Calculated properties

Crystal  Space group  System  Theory  Remark  Result
layered hexagonal phase of Al0.75Sc0.25N with hafnium on 18.8% of the cation sites and a compensating cation-vacancy concentration of 6.25% of those sites, constrained to stay flat  -  stress-free, Al24Sc12Hf9N48 SQS supercell, one configuration  HSE06 on r²SCAN+rVV10 geometries  not checked against measurements  ΔE_VBM with respect to the wurtzite phase (aligned at anion sites) 0.31 eV; ΔCBM vs. wurtzite, anion alignment -0.08 eV
aqueous conversion of [Ag(C2H7NO)(H2O)]⁺ (distorted T-shaped, singlet, ligand bound by 1 alcohol OH and 1 amine N, protonated at coordinated alcohol O) to [Ag(C2H7NO)(H2O)]⁺ (linear, singlet, ligand bound by 1 amine N, protonated at alcohol O)  -  ligand, in any protonation state: ethanolamine  r²SCAN-D4/SMD//B3LYP-D4 with no outer waters  not checked against measurements  standard Gibbs energy change (ΔG°, 25 °C) 2.5 kJ/mol
intermediate of the gas-phase ligand exchange Pt(CH3)3Cp + AlH3 → PtH(CH3)2Cp + AlH2(CH3)  -  singlet spin state, old bonds retained alongside the new  ωB97X-D3(BJ)  -  relative entropy at 298 K and 1 bar (vs. separated reactants) -161.3 J/(mol K); d(Pt–Al) of the additional bond between the reactants 2.51 angstrom; Pt–Al Mayer BO (additional inter-reactant bond) 0.41; d(H–Al) of the additional bond between the reactants 2.00 angstrom; H–Al Mayer BO (additional inter-reactant bond) 0.15; total Hirshfeld charge of the reactant 1 fragment 0.12 e
MoCl4(NCO)⁺ + Cl + 2e⁻ channel in electron ionization of gaseous MoCl5(NCO)  -  -  ωB97M-V//ωB97X-D3(BJ)  not checked against measurements  thermochemical threshold at 0 K 10.21 eV
Ti2N  P42/mnm  H migration by the interstitial mechanism  r2SCAN  not checked against measurements  migration barrier for 3D diffusion without ZPE correction 0.90 eV; migration energy for three-dimensional diffusion including zero-point energy 0.92 eV
substitutional point defect As_N in an unsupported h-BN monolayer  -  -  dielectric-dependent range-separated hybrid r²SCAN  such values missed their lab check  charge-state transition level (0/+) referenced to the VBM 0.54 eV; charge-state transition energy E(+1/0) on the absolute vacuum scale -7.30 eV; acceptor ionization energy (−/0) 7.13 eV; charge-state transition energy E(0/-1) on the absolute vacuum scale -0.71 eV
clean Mo(110)  -  reaction MoCl5 → MoCl4* + Cl* at a full inhibitor layer of butanethiol (bound by BuSH → C4H9S* + ½ H2; 5.9 per nm²), in-plane cell area 1.54 nm², pressure of the gas 10 Pa  transition-state theory on r²SCAN+rVV10  not checked against measurements; each molecule is taken to wait as the bound ion; from a constrained structure, not a true saddle; the inhibitors move aside, over an unknown barrier; the top may be a constrained point on the way into the layer; with estimated vibrations  log10 k_r (reverse reaction, k_r in s⁻¹) at 400 °C 2.8
clean (100) surface of TiN  -  (1-ethyl-1,4-cyclohexadiene)(ethylbenzene)ruthenium adsorbed on a full inhibitor layer of pyridine (bound by pyridine → C5H4N* + ½ H2; 4.5 per nm²), 1.78 nm² of surface per supercell  r²SCAN+rVV10  its electronic state is in doubt  shortest distance from the molecule's H to an inhibitor's C 2.54 angstrom; vertical distance of the precursor's Ru above the undisturbed layer's highest heavy atom 3.2 angstrom; q_Bader of the adsorbed molecule 0.01 e
clean Ru(0001)  -  band of the up-and-down vibration of H bonded to three Ru (mixed with the rock of CH3 bonded to O; one mode per cell) at the reacting site before the step OMe* + H* → MeOH (earlier: MeOH dissociates at a bond to H), computational cell 1.0 nm² in area  PBEsol  such values missed their lab check in r2SCAN+rVV10  harm. freq. 1143 1/cm
α-cristobalite SiO2(101) with 4.9 Cl per nm²  -  reaction Ru(tmm)(CO)3 → Ru(tmm)(CO)2* + CO (Ru(tmm)(CO)3 = tricarbonyl(trimethylenemethane)ruthenium), 1.63 nm² cell, gas at 10 Pa  transition-state theory on r²SCAN+rVV10  this method missed its lab check on sticking probabilities  Arrhenius E_a of the reaction from the adsorbed state at 250 °C 1.85 eV; log10 of the frequency factor for reaction of the adsorbed molecule in s⁻¹ at 250 °C 14.3; log10(k/s⁻¹) from the adsorbed state at 250 °C -3.6; log10 k_r (reverse reaction, k_r in s⁻¹) at 250 °C 10.3; log10 of the reaction probability per surface collision at 250 °C -17.2
reaction AlH* → Al* + H* on Al-terminated θ-CuAl2(001)  -  -  RPBE//rev-vdW-DF2  -  activation energy from the adsorbed reactant 0.40 eV
Ga dangling bond (backed by three N) with added H near the interface of Al2O3 on Al0.25Ga0.75N(0001)  -  interface 1 (Al2O3 on Ga-polar Al0.25Ga0.75N(0001)), 0.8 Å into the Al0.25Ga0.75N  HISS  one site in one model; a lower structure may be missing; the passivant doesn't stay bonded at the defect; the defect moves or rebonds away from this site; not checked against measurements  energy gain on capture of a free H atom (positive if bound) without change of the charge state +1 0.96 eV; binding energy with respect to free atomic hydrogen (positive if favorable) for a Fermi level at the Al0.25Ga0.75N valence band edge 3.72 eV
aqueous conversion of [Zr(C2O4)(OH)2(H2O)3] (pentagonal bipyramidal, singlet, ligand bound by 2 carboxyl O) to [Zr(C2O4)(OH)2(H2O)2] (octahedral, singlet, ligand bound by 2 carboxyl O)  -  balanced by liquid water; ligand, in any protonation state: oxalate  r²SCAN-D4/SMD//B3LYP-D4 with no outer waters  not checked against measurements  standard Gibbs energy change (ΔG°, 25 °C) 2.4 kJ/mol
reactant complex of the gas-phase reaction Ru(tmm)(CO)2 + SiH3NHSiH3 → RuH(N(SiH3)2)(tmm)(CO)2  -  singlet; second reactant: a molecular model of an imide bridge; surface modeled: silicon nitride; tmm: trimethylenemethane  ωB97M-V//ωB97X-D3(BJ)  not checked against measurements  298 K enthalpy referenced to the isolated reactants -122.2 kJ/mol
bilayer of H-MoSTe (Te-Mo-S from the bottom) on MoSe2 in AbA AcA stacking  -  stacking order: bottom → top, anions: uppercase, in-plane lattices: strained to match  rev-vdW-DF2  not checked against measurements; sensitive to the choice of valence shells  total energy relative to the AbA BaB configuration 81.86 meV per unit cell; interlayer distance between facing atomic planes 3.921 angstrom
alpha-quartz GeO2  P3121  vacancy of O next to a vacancy of O, in its lowest form at each charge  HSE06  not checked against measurements  change in defect formation energy at -1.5% volumetric strain under hydrostatic deformation, charge state 0 -65 meV; change in defect formation energy at +1.5% volumetric strain under hydrostatic deformation, charge state 0 65 meV; strain-induced shift in formation energy under -2% in-plane biaxial strain on (001), charge state q = 0 -95 meV; strain-induced shift in formation energy under +2% in-plane biaxial strain on (001), charge state q = 0 93 meV; change in defect formation energy at -1% strain under uniaxial stress along [100] for charge state 0, most favorable orientation -27 meV; change in defect formation energy at +1% strain under uniaxial stress along [100] for charge state 0, most favorable orientation 1 meV
clean W(110) surface versus an a-SiO2 surface with 4.1 OH groups per nm²  -  initial uptake of TaCl5 after the inhibitor (dimethylamino)trimethylsilane (100 Pa; a full layer wherever it stays), under 10 Pa of precursor  transition-state theory on optB88-vdW//r²SCAN+rVV10 (no better than guessing on published processes)  r2SCAN+rVV10 missed its lab check on sticking probabilities; first steps on ideal surfaces, not a film's selectivity; one patch of a glass that a learned potential made; the slab has a lower form; this approach missed its lab check on selectivity; uptake on W(110) is rough  log10 of the ratio of the uptake rate on W(110) to that on SiO2 at 250 °C 10.8
gaseous B(AsH3)  -  name: (arsine)boron  ωB97M-V//ωB97X-D3(BJ)  not checked against measurements  ionisation energy (vertical) 6.75 eV; ionization energy (adiabatic) 6.63 eV; vertical EA 0.36 eV; AEA to a weakly bound anionic complex of fragments 0.85 eV; negative-ion vertical detachment energy (ion made up of loosely held fragments) 0.83 eV
TaPbS2  P63/mmc  r2SCAN-relaxed structure  PBEsol  -  areal ballistic conductance for transport normal to the (0001) plane 0.152 ×10¹⁵ S/m²; areal ballistic conductance for transport normal to the (10-10) plane 0.408 ×10¹⁵ S/m²; areal ballistic conductance for transport normal to the (11-20) plane 0.390 ×10¹⁵ S/m²; areal ballistic conductance for transport normal to the (10-11) plane 0.411 ×10¹⁵ S/m²
β-Si3N4  P63/m  C on N's site next to P on Si's site, charge +1, spin 1/2, on the N site with 3 Si at a mean 1.73 Å, about Cs symmetry, nucleus: C with 1 P at 1.74 Å and 2 Si at 1.84 to 1.85 Å, part of the defect and with the most spin  DD-PBE0 on HSE06 geometries  -  ¹³C Fermi contact term a 66.4 MHz; ¹³C anisotropic hyperfine parameter b (A∥ = a + 2b) 65.6 MHz; spin density integrated over the atom's Voronoi cell 0.708 electrons
SiCl4 on clean Ni(100)  -  undissociated, 1.04 molecules/nm²  r²SCAN+rVV10  at best metastable, as a reacted form is lower in r2SCAN+rVV10  d_min(Cl_ads-Ni_surf) 2.36 angstrom; largest Si-Cl bond length change, adsorbed minus free molecule 0.037 angstrom
Ag2Sc  I4/mmm  r2SCAN-relaxed structure  PBEsol  -  areal ballistic conductance for transport normal to the (001) plane 0.429 ×10¹⁵ S/m²; areal ballistic conductance for transport normal to the (100) plane 0.446 ×10¹⁵ S/m²; areal ballistic conductance for transport normal to the (110) plane 0.486 ×10¹⁵ S/m²; areal ballistic conductance for transport normal to the (101) plane 0.461 ×10¹⁵ S/m²; areal ballistic conductance for transport normal to the (111) plane 0.480 ×10¹⁵ S/m²
interfacial H in coherently matched Rh(111)/Ru(0001)  -  area per solute 0.75 nm², surface cell ratio 1:1, relative rotation 0°, residual Ru strain -0.6% / -0.6%  PBEsol  the same calculation in r2SCAN missed its lab check; an idealized interface, with no sites tried inside the Ru; the conductor would break within itself first  solute-induced change in the work of separation per solute atom in the Rice-Wang model, solute on the Ru side after fracture (negative = embrittling) -0.83 eV
polar orthorhombic (Pca21) ZrO2 with Ba on 3.12% of the cation sites and compensating vacancies on 1.56% of the O sites  -  (001) film at 0% biaxial strain, one quasi-random Zr31BaO63 cell, uniform polarization reversal with oxygen crossing the cation planes, through Pbcm  r2SCAN  not checked against measurements  switching barrier E_b 139.5 meV per formula unit; energy of the switched state relative to the initial state, with the dopant sites unchanged -0.1 meV per formula unit; c-axis spontaneous polarization, half the polarization change on switching 64.8 μC cm⁻²